DFT results

DFT (PBE) predicts that MgO<sub>8</sub>Zn<sub>7</sub> in Pm, #6 has a shortest Mg–neighbor distance in the first coordination shell of 1.980 Å and a maximum distance from Mg to its first-shell neighbors of 1.996 Å.
DFT (PBE) gives Be<sub>3</sub>Mg<sub>3</sub>S<sub>8</sub>Zn<sub>2</sub> in C2/m, #12 a shortest Mg–neighbor distance in the first coordination shell of 2.447 Å and a maximum distance from Mg to its first-shell neighbors of 2.867 Å.
DFT (PBEsol) gives MgSe2O5 in C2/c a shortest Mg–neighbor distance in the first coordination shell of 2.076 Å and a maximum distance from Mg to its first-shell neighbors of 2.124 Å.
r2SCAN meta-GGA predicts that MgO<sub>4</sub>Zn<sub>3</sub> in Pm, #6 has a shortest Mg–neighbor distance in the first coordination shell of 1.958 Å and a maximum distance from Mg to its first-shell neighbors of 1.966 Å.
DFT (PBEsol) predicts that MgO<sub>2</sub>Zn in C2/m, #12 has a shortest Mg–neighbor distance in the first coordination shell of 2.098 Å and a maximum distance from Mg to its first-shell neighbors of 2.122 Å.
DFT (PBE) gives MgMnZnN3 in Cc a shortest Mg–neighbor distance in the first coordination shell of 2.082 Å and a maximum distance from Mg to its first-shell neighbors of 2.119 Å.